First-principles data

Calculations on NdTiGe in P4/nmm, No. 129 with PBEsol yield a shear modulus G of 27 GPa and a modulus of elasticity of 73 GPa. With r2SCAN, we obtain for HfTa₂B₂ in P4/mbm, No. 127 a shear modulus G of 164 GPa and a modulus of elasticity of 397 GPa. Calculations on Mo₂O₅ in I4̄, No. 82 with r2SCAN+U yield a shear modulus G of 56 GPa and a modulus of elasticity of 148 GPa. With r2SCAN, we obtain for Mn₂CoPb in Imm2, No. 44 a shear modulus G of 29 GPa and a modulus of elasticity of 77 GPa. With r2SCAN, we obtain for YMn₂Si₂ in I4/mmm, No. 139 a shear modulus G of 90 GPa and a modulus of elasticity of 219 GPa. Calculations on GaSbO4 in I41md with r2SCAN yield a shear modulus G of 109 GPa and a modulus of elasticity of 278 GPa. With r2SCAN, we obtain for Y₂O₂(O₂) in C2/m, No. 12 a shear modulus G of 48.5 GPa and a modulus of elasticity of 131 GPa. Calculations on In₃O₄ in Fd3̄m, No. 227 with r2SCAN yield a shear modulus G of 36 GPa and a modulus of elasticity of 100 GPa. With r2SCAN, we obtain for GdMn2 in R-3m a shear modulus G of 36 GPa and a modulus of elasticity of 87 GPa. With r2SCAN, we obtain for Fe₅Ir in Cmmm, No. 65 a shear modulus G of 81 GPa and a modulus of elasticity of 215 GPa. With r2SCAN, we obtain for orthorhombic GdTiO₃ a shear modulus G of 81 GPa and a modulus of elasticity of 213 GPa. With r2SCAN, we obtain for Hf₃ZrN in C2/m, No. 12 a shear modulus G of 79 GPa and a modulus of elasticity of 198 GPa.